triclinic Bi3F17Sr4 (P1, #1) by r²SCAN => NN Bi–F separation 2.27 angstrom, NN Sr–F separation 2.45 angstrom, closest F–F contact distance 2.63 angstrom
hexagonal Co12P7Sr2 (P-6, #174) by r²SCAN => NN Co–P separation 2.12 angstrom, NN Sr–P separation 2.88 angstrom
Y2Fe2Rh2IrB4 (Fmmm) by r²SCAN => NN Rh–B separation 2.10 angstrom, NN Fe–B separation 2.13 angstrom, NN Ir–B separation 2.14 angstrom, NN Y–Rh separation 3.02 angstrom
tetragonal Ge3La2Pt4Zr (P-4m2, #115) by r²SCAN => NN Pt–Ge separation 2.46 angstrom, NN Zr–Pt separation 2.66 angstrom, NN La–Ge separation 3.30 angstrom
tetragonal CaIrZn3 (P4/nmm, #129) by r²SCAN => NN Ir–Zn separation 2.43 angstrom, NN Ca–Zn separation 3.22 angstrom
orthorhombic Cu3La6O16Sr2Ti (Cmmm, #65) by r²SCAN => NN Cu–O separation 1.90 angstrom, NN Ti–O separation 1.90 angstrom, NN La–O separation 2.29 angstrom, NN Sr–O separation 2.61 angstrom
PtAg6Au5 (Immm) by r²SCAN => NN Pt–Au separation 2.85 angstrom, closest Ag–Ag contact distance 2.86 angstrom, closest Au–Au contact distance 2.87 angstrom
rhombohedral Ag4CaGaIn2 (R-3m, #166) by r²SCAN => NN Ag–Ga separation 2.66 angstrom, NN Ag–In separation 2.74 angstrom, NN Ca–Ag separation 3.21 angstrom